Within r²SCAN+rVV10, the etch step (*Ge)2(*SiF)GeF → the surface without it + GeF2(g) (GeF2 leaving, with its neighbour's F; once the site has reacted with 1 F2) on bare Si0.5Ge0.5(100) surface, buckled-dimer p(2×2) phase (A_cell = 1.22 nm²) (remark: this method missed its lab check on barriers; for the first to leave a perfect terrace; it's only for a move to another site; one random arrangement of the alloy; other bonds change too; the saddle covers only part of the step; the saddle may be that of another motion) is found to have an activation energy of 3.70 eV, a reverse barrier from an intermediate of 0.68 eV and a ΔE_overall (maximum of later-state minus earlier-state energy, incl. desorption) of 4.68 eV. Within HSE06-D3(BJ)//r²SCAN+rVV10, the ligand transfer F* + CH3OH → OCH3* + HF, which hands OCH3 to a top Si atom (originally bonded to 3 O and 1 F) on α-cristobalite SiO2(101) with 4.9 F per nm² (1.63 nm² cell) (remark: r2SCAN+rVV10 missed its lab check on barriers) is found to have an Ea from the adsorbed state of 1.21 eV, an ETS − E_separated reactants of 0.85 eV, a reverse barrier height referenced to the adsorbed products of 0.90 eV and a max_(i<j) (Ej − Ei) along the reaction path, including desorption of 1.21 eV. The ligand transfer F* + Al(C2H5)3 → C2H5* + AlF(C2H5)2, which hands C2H5 to a top Al atom (originally bonded to 2 O and 2 F) on a-Al2O3 surface, F surface density 7.2 nm⁻² (1.11 nm² slab cell) was studied in r²SCAN+rVV10 (remark: this method missed its lab check on barriers; a higher saddle may lie on the way; one patch of a glass that a learned potential made; the surface is metastable, as it has a lower form), where its Ea from the adsorbed state equals 0.59 eV, its ETS − E_separated reactants equals -1.20 eV and its reverse barrier height referenced to the adsorbed products equals 0.17 eV. Within r²SCAN+rVV10, the reaction PH2C(CH3)3(g) → PHC(CH3)3* + H* (dissociative adsorption) at the two atoms of one dimer (bare Ge and bare Ge) on clean germanium (001) surface with a 2×1 reconstruction (in-plane supercell area 2.56 nm²) (remark: this method missed its lab check on barriers) is found to have an Ea from the adsorbed state of 0.89 eV, an ETS − E(separated reactants) of -0.66 eV and a reverse reaction barrier of 1.09 eV.